Simulation summary

## rock-salt ScS (#225), compare: structure
RPBE against the same structure relaxed again results
DFT-RPBE total energy minus that of the lower structure reported for this attempt: 19 meV atom⁻¹